r2SCAN+rVV10 run on methylated silica glass (SiCOH) with three Si atoms for every two methyl groups (simulation cell Si27C18O45H54), reaction Si-O + H2 → Si-H + H-O of one molecule with one Si-O bond, at one 1.64 Å bond picked as typical, with the attacked Si bonded to 3 O and 1 C, and the leaving O to 2 Si at an angle of 134° to the bond, before the molecule comes (remark: the glass is a bond-switching model) finished: q_Bader(attacked Si) = 3.15 e, partial charge (Bader) on the leaving O = -1.64 e
r2SCAN+rVV10 run on amorphous HfSiO4 network, reaction Si-O + H2O → Si-OH + H-O of one molecule with one Si-O bond, at one 1.61 Å bond picked as typical, with the attacked Si bonded to 4 O, and the leaving O to 1 Si and 2 Hf at angles of 96° and 159° to the bond, with the molecule beside it, before it reacts (remark: a learned potential made the glass; other bonds change too) finished: q_Bader(attacked Si) = 3.23 e, partial charge (Bader) on the leaving O = -1.50 e, q_Bader(O of the molecule) = -1.31 e, QTAIM charge of the transferred H atom = 0.66 e
r2SCAN+rVV10 run on a-SiCN:H with 39 at.% H (modeled as Si36N22C28H54), reaction Si-CH3 + H2S → Si-SH + CH4 of one molecule with one Si-CH3 bond, at one 1.88 Å bond picked for a low transition state, with the attacked Si bonded to 1 N and 3 C, and the leaving C to 3 H and 1 Si at angles of 106°, 112° and 116° to the bond, before the molecule comes (remark: the glass is a bond-switching model) finished: q_Bader(attacked Si) = 2.85 e, partial charge (Bader) on the leaving C = -0.73 e
r2SCAN+rVV10 run on amorphous Si2N2O, reaction Si-N + HF → Si-F + H-N of one molecule with one Si-N bond, at one 1.75 Å bond picked for a low transition state, with the attacked Si bonded to 4 N, and the leaving N to 3 Si at angles of 115° and 154° to the bond, at the transition state (remark: a learned potential made the glass; the attacked bond doesn't fully break) finished: q_Bader(attacked Si) = 3.09 e, partial charge (Bader) on the leaving N = -2.13 e, q_Bader(F of the molecule) = -0.81 e, QTAIM charge of the transferred H atom = 0.58 e
r2SCAN+rVV10 run on amorphous SiO2 with one OH group per six Si atoms (Si36O75H6 model), reaction Si-OH + HCl → Si-Cl + H2O of one molecule with one Si-OH bond, at one 1.62 Å bond picked for a low transition state, with the attacked Si bonded to 4 O, and the leaving O to 1 H and 1 Si at an angle of 118° to the bond, in the product (remark: the glass is a bond-switching model) finished: q_Bader(attacked Si) = 3.19 e, q_Bader(Cl of the molecule) = -0.76 e
r2SCAN+rVV10 run on phosphosilicate glass (P/Si molar ratio 0.125, simulated as Si32P4O74), reaction Si-O + HF → Si-F + H-O of one molecule with one Si-O bond, at one 1.62 Å bond picked for a low transition state, with the attacked Si bonded to 4 O, and the leaving O to 2 Si at an angle of 132° to the bond, with the molecule beside it, before it reacts (remark: the glass is a bond-switching model) finished: q_Bader(attacked Si) = 3.27 e, partial charge (Bader) on the leaving O = -1.62 e, q_Bader(F of the molecule) = -0.81 e, QTAIM charge of the transferred H atom = 0.76 e
r2SCAN+rVV10 run on hydrogenated amorphous silicon carbonitride (SiCN:H) with 21% H (modelled as Si46N32C26H28), reaction Si-C + NH3 → Si-NH2 + H-C of one molecule with one Si-C bond, at one 1.96 Å bond picked for a low transition state, with the attacked Si bonded to 1 H and 3 C, and the leaving C to 4 Si at angles of 87°, 99° and 117° to the bond, in the product (remark: the glass is a bond-switching model) finished: q_Bader(attacked Si) = 2.84 e, partial charge (Bader) on the leaving C = -2.09 e, q_Bader(N of the molecule) = -1.65 e, QTAIM charge of the transferred H atom = 0.03 e
r2SCAN+rVV10 run on organosilicate glass (SiCOH) with one methyl group to each Si (modelled as Si22C22O33H66), reaction Si-O + H2 → Si-H + H-O of one molecule with one Si-O bond, at one 1.64 Å bond picked as typical, with the attacked Si bonded to 2 O and 2 C, and the leaving O to 2 Si at an angle of 149° to the bond, in the product (remark: the glass is a bond-switching model) finished: q_Bader(attacked Si) = 2.88 e, partial charge (Bader) on the leaving O = -1.45 e, net Bader charge on the reacting molecule's attacking H = -0.67 e, QTAIM charge of the transferred H atom = 0.63 e
r2SCAN+rVV10 run on non-crystalline SiC hydrogenated to 42 at.% H (cell formula Si40C44H60), reaction Si-C + H2O → Si-OH + H-C of one molecule with one Si-C bond, at one 1.86 Å bond picked as typical, with the attacked Si bonded to 1 H and 3 C, and the leaving C to 4 Si at angles of 95°, 104° and 109° to the bond, in the product (remark: the glass is a bond-switching model) finished: q_Bader(attacked Si) = 2.85 e, partial charge (Bader) on the leaving C = -1.95 e, q_Bader(O of the molecule) = -1.44 e, QTAIM charge of the transferred H atom = -0.06 e
r2SCAN+rVV10 run on Si52N56H16 supercell representing Si-rich amorphous SiN:H with 13 at% H, reaction Si-N + H2 → Si-H + H-N of one molecule with one Si-N bond, at one 1.71 Å bond picked as typical, with the attacked Si bonded to 4 N, and the leaving N to 3 Si at angles of 105° and 117° to the bond, with the molecule beside it, before it reacts (remark: the glass is a bond-switching model) finished: q_Bader(attacked Si) = 3.08 e, partial charge (Bader) on the leaving N = -2.31 e, net Bader charge on the reacting molecule's attacking H = 0.00 e, QTAIM charge of the transferred H atom = -0.01 e
r2SCAN+rVV10 run on amorphous Si4O5N2, reaction Si-O + HF → Si-F + H-O of one molecule with one Si-O bond, at one 1.64 Å bond picked for a low transition state, with the attacked Si bonded to 3 O and 1 N, and the leaving O to 2 Si at an angle of 94° to the bond, in the product (remark: a learned potential made the glass) finished: q_Bader(attacked Si) = 3.23 e, partial charge (Bader) on the leaving O = -1.48 e, q_Bader(F of the molecule) = -0.86 e, QTAIM charge of the transferred H atom = 0.66 e
r2SCAN+rVV10 run on amorphous SiN:H containing 20 at.% hydrogen (modeled as Si44N62H26), reaction Si-N + H2S → Si-SH + H-N of one molecule with one Si-N bond, at one 1.79 Å bond picked for a low transition state, with the attacked Si bonded to 1 H and 3 N, and the leaving N to 1 H and 2 Si at angles of 119° and 126° to the bond, at the transition state (remark: the glass is a bond-switching model) finished: q_Bader(attacked Si) = 2.98 e, partial charge (Bader) on the leaving N = -1.81 e, q_Bader(S of the molecule) = -0.44 e, QTAIM charge of the transferred H atom = 0.35 e